DFT results

PaP2O6F2 [P-3m1]
functional: r2SCAN+rVV10
phosphorus electric field gradient (V_zz): 5.97 ×10²¹ V/m²
P quadrupolar asymmetry parameter η_Q: 0.00
oxygen electric field gradient (V_zz): 9.16 ×10²¹ V/m²
O quadrupolar asymmetry parameter η_Q: 0.16
size of the O NMR quadrupolar coupling C_Q: 5.67 MHz
position of the highest-frequency peak in the oxygen NQR spectrum: 1.69 MHz

Cs3Cu2Cl7 [Ccce]
functional: r2SCAN+U+rVV10
copper electric field gradient (V_zz): -11.4 ×10²¹ V/m²
Cu quadrupolar asymmetry parameter η_Q: 0.13
size of the Cu NMR quadrupolar coupling C_Q: 60.7 MHz
position of the highest-frequency peak in the copper NQR spectrum: 30.4 MHz

Sr2Eu(PO4)2 [R-3m]
functional: r2SCAN
strontium electric field gradient (V_zz): -4.45 ×10²¹ V/m²
Sr quadrupolar asymmetry parameter η_Q: 0.00
size of the Sr NMR quadrupolar coupling C_Q: 32.8 MHz
position of the highest-frequency peak in the strontium NQR spectrum: 5.47 MHz
europium electric field gradient (V_zz): -22.9 ×10²¹ V/m²
Eu quadrupolar asymmetry parameter η_Q: 0.00

SrBiCoRuO6 [Pc]
functional: r2SCAN+U
strontium electric field gradient (V_zz): 3.82 ×10²¹ V/m²
Sr quadrupolar asymmetry parameter η_Q: 0.61
size of the Sr NMR quadrupolar coupling C_Q: 28.1 MHz
position of the highest-frequency peak in the strontium NQR spectrum: 4.55 MHz
bismuth electric field gradient (V_zz): -20.3 ×10²¹ V/m²
Bi quadrupolar asymmetry parameter η_Q: 0.40

intermetallic Ni3Pt3Ga2 [Pmmm]
functional: r2SCAN
gallium electric field gradient (V_zz): 1.30 ×10²¹ V/m²
Ga quadrupolar asymmetry parameter η_Q: 0.14
size of the Ga NMR quadrupolar coupling C_Q: 5.36 MHz
position of the highest-frequency peak in the gallium NQR spectrum: 2.69 MHz

C16H12O5Zn [P2/c]
functional: r2SCAN+rVV10
zinc electric field gradient (V_zz): -5.71 ×10²¹ V/m²
Zn quadrupolar asymmetry parameter η_Q: 0.53
size of the Zn NMR quadrupolar coupling C_Q: 16.8 MHz
position of the highest-frequency peak in the zinc NQR spectrum: 4.82 MHz

CsK5O2I2 [Cmmm]
functional: r2SCAN+rVV10
cesium electric field gradient (V_zz): -26.8 ×10²¹ V/m²
Cs quadrupolar asymmetry parameter η_Q: 0.02
size of the Cs NMR quadrupolar coupling C_Q: 2.22 MHz
position of the highest-frequency peak in the cesium NQR spectrum: 0.476 MHz
oxygen electric field gradient (V_zz): -1.55 ×10²¹ V/m²
O quadrupolar asymmetry parameter η_Q: 0.11

manganese chromium oxide Mn2CrO5 [P2/c]
functional: r2SCAN+U
chromium electric field gradient (V_zz): -2.39 ×10²¹ V/m²
Cr quadrupolar asymmetry parameter η_Q: 0.63
size of the Cr NMR quadrupolar coupling C_Q: 8.67 MHz
position of the highest-frequency peak in the chromium NQR spectrum: 4.62 MHz